## CsNaSb [I4/mmm, tetragonal], (100) facet, 10.9 Å thick layer
r2SCAN results
DOS near E_F (about ±0.2 eV): 0.688 states/eV per atom

## Ca2C2At [C2/c, monoclinic], (010) facet, 4.2 Å thick layer
PBEsol results
remark: doubtful
DOS near E_F (about ±0.2 eV): 0.578 states/eV per atom

## RhCo4Ga5 [P4/mmm, tetragonal]
HSE06 results
DOS near E_F (about ±0.2 eV): 0.320 states/eV per atom
largest atomic spin magnetic moment: 1.191 μB

## CaTaIr [P4/nmm, tetragonal], (101) facet, 3.7 Å thick layer
optPBE-vdW results
DOS near E_F (about ±0.2 eV): 1.402 states/eV per atom